| Formula | Symmetry | Case | Theory | Remark | Result |
|---|---|---|---|---|---|
| amorphous In-Ga-Zn oxide (In:Ga:Zn = 1:3:2) | - | O atom (bonded to 1 Ga and 2 Zn at 1.79 to 1.97 Å), defect-free, quenched sample 7 | DFT (r2SCAN) | such values missed their lab check; a learned potential made the glass | ¹⁷O NMR quadrupolar coupling parameter C_Q 5.26 MHz; EFG tensor asymmetry 0.24 |
| NH<sub>2</sub>/H-terminated AlN(10-10) (one NH<sub>2</sub> on each surface Al, one H on each surface N) | - | band of the antisymmetric N-H stretch of weakly hydrogen-bonded NH2 bonded to Al (3 modes per cell) at the reacting site before the step N-H* + Hf(NEtMe)4 → N-Hf(NEtMe)3* + HNEtMe, 0.9 nm² surface cell | r2SCAN+rVV10 | - | d<sub>avg</sub> of the bonds involved in the stretching mode 1.013 Å; bond-projected interatomic force constant in Cartesian coordinates 41.3 eV/Å² |
| V_O with 2 added H near the a-Al<sub>2</sub>O<sub>3</sub>/a-InGaZnO<sub>4</sub> interface | - | within non-crystalline InGaZnO<sub>4</sub>, 6.4 Å from interface no. 1 | DFT (r2SCAN) | one site in one model; the passivant doesn't stay bonded at the defect; its depth differs with its charge; this method missed its lab check | oxygen-hydrogen bond length, charge state +4 1.057 Å; harmonic O-H bond-stretching frequency, q = +4 2005 cm⁻¹; anharmonic ν̃(O–H) stretch, charge state +4 1339 cm⁻¹; harmonic O-D stretching-mode wavenumber in the +4 charge state 1460 cm⁻¹; O-D local vibrational mode (LVM) frequency with anharmonic correction, charge state +4 1003 cm⁻¹ |
| O-deficient, La-doped monoclinic Hf<sub>0.5</sub>Zr<sub>0.5</sub>O<sub>2</sub> (P21/c), 6.25% of cation sites holding La and 1.56% of O sites empty for charge neutrality | - | Hf<sub>15</sub>Zr<sub>15</sub>La<sub>2</sub>O<sub>63</sub> SQS supercell, one configuration, matched to the polar phase's (001) plane at -1% biaxial strain, own lowest-energy orientation | r2SCAN+rVV10 | - | Born effective charge Z* of La (average) 4.33 e; Born effective charge Z* of Hf (average) 5.17 e; Born effective charge Z* of Zr (average) 5.23 e; Born effective charge Z* of O (average) -2.61 e |
| 8-monolayer-thick MoSe<sub>2</sub> film with AbA BcB CaC AbA BcB CaC AbA BcB stacking order | - | site letters run upward through the stack, cations lowercase and anions uppercase | rev-vdW-DF2 | not checked against measurements | a (constrained to the monolayer lattice constant a<sub>ML</sub>) 3.294 Å; interlayer binding energy per van der Waals gap 22.61 meV Å⁻²; potential step (top vacuum minus bottom vacuum) -385.4 mV; OOP 2D polarization (positive when pointing up) -3.412 pC/m |
| hydroxylated monoclinic ZrO2(-111), with 4.5 bridging OH per nm² | - | surface O atom (bonded to 3 Zr, and to Si of the adsorbate; 0.8 Å below the adsorbate-free surface's top heavy atom) beside reacted SiHCl3 (split into Cl2HSi (on O and Zr) and Cl (on Zr)), coverage 0.75 per nm² | r2SCAN ΔSCF on r2SCAN+rVV10 geometries | its lab check passed, but had no case like this; other products may be lower | O 1s binding energy (referenced to the vacuum level of the adsorbate-free surface, calibrated to one measured line) 535.34 eV; binding energy offset of the oxygen 1s photoemission peak from the substrate's own peak 0.68 eV; initial-state contribution to the O 1s core-level shift relative to the substrate peak 0.35 eV; screening component of the substrate-referenced oxygen 1s binding-energy shift 0.33 eV |
| β-ZrF<sub>4</sub>(100) with one added ZrF<sub>4</sub> unit | - | reaction Zr(hfac)2* + 2 F* → ZrF2(hfac)2(g) at the added Zr atom (originally bonded to 6 F), 1.54 nm² supercell | HSE06-D3(BJ)//r2SCAN+rVV10 | not checked against measurements | desorption energy of the volatile etch product 2.13 eV |
| Ir | Fm-3m | in shear on (001) along [100], other stresses relaxed | RPBE | - | shear stress based on instantaneous area at a shear strain γ of 1.4% 3.44 GPa; shear stress based on instantaneous area at a shear strain γ of 3.5% 8.47 GPa; shear stress based on instantaneous area at a shear strain γ of 7% 16.1 GPa; shear stress based on instantaneous area at a shear strain γ of 10.5% 21.9 GPa |
| wurtzite GaN | P63mc | As on Ga's site, charge +2, no free-carrier scattering, 1e20 defects/cm³ | HSE06 (partly with r2SCAN force constants) + T-matrix and Boltzmann transport | the same calculation in r2SCAN missed its lab check on dopants that give free carriers; the defect's scattering is probably a little low | mean defect scattering rate of 1 THz phonons 0.0069 ns⁻¹; mean defect scattering rate of 1.5 THz phonons 0.041 ns⁻¹; mean defect scattering rate of 2 THz phonons 0.15 ns⁻¹; mean defect scattering rate of 3 THz phonons 1.1 ns⁻¹; mean defect scattering rate of 4 THz phonons 6.8 ns⁻¹; mean defect scattering rate of 6 THz phonons 37 ns⁻¹ |
| non-crystalline In–Ga–Zn oxide with [In]:[Ga]:[Zn] = 2:1:2 | - | In atom (bonded to 5 O; 2.99 Å from the defect) at interstitial H (charge -1; as H on metal; nearest metals Ga at 1.7 Å, In at 1.9 Å, In at 3.0 Å, Ga at 3.0 Å and In at 3.2 Å) | DFT (r2SCAN) | not checked against measurements; a learned potential made the glass; usually not the lowest form at this charge; without the cell's charged background, about 0.2 eV higher per unit of positive charge; with the core hole its sign may differ | In 1s binding energy shift in the initial-state approximation, relative to the In mean in the pristine film 0.11 eV; defect-induced initial-state shift in the In 1s binding energy of the same atom 0.07 eV |
| polar orthorhombic (Pca21) Hf<sub>0.5</sub>Zr<sub>0.5</sub>O<sub>2</sub> with Nd on 12.5% of the cation sites and compensating vacancies on 3.12% of the O sites | - | σ = 0, Hf<sub>14</sub>Zr<sub>14</sub>Nd<sub>4</sub>O<sub>62</sub> SQS (one configuration), monodomain, direction 1 = longest axis, direction 3 = +P defined from the fluorite structure | DFT (r2SCAN) | not checked against measurements | piezo coefficient d33 -1.2 pm/V; piezo coefficient d31 -0.4 pm/V; piezo coefficient d32 -2.7 pm/V; piezo coefficient d15 1.5 pm/V; piezo coefficient d24 9.3 pm/V; substrate-clamped piezoelectric response d33,f along c -2.25 pm/V |
| perovskite SrTiO<sub>3</sub> with 1 Al substituting for Ti and 1 H interstitial per 8 formula units | - | lowest-energy configuration found, zero stress, space group P1, pseudocubic axes with a ≤ b ≤ c | PBEsol on r2SCAN+rVV10 geometries | not checked against measurements | average Born effective charge of Al along the a axis 4.05 e; avg. Al Born effective charge (BEC, bb component) 3.55 e; average c-axis Born charge of aluminum 4.13 e; average Born effective charge of O along the a axis -3.03 e; avg. O Born effective charge (BEC, bb component) -2.95 e; average c-axis Born charge of oxygen -3.05 e |